Ac3Cu3Sb4 (I-43d) by r2SCAN meta-GGA => volume 26.2 Å^3/atom